Calculations on GaAsO4 (P21/c) with HSE06 yield a calculated Eg (direct) of 4.75 eV.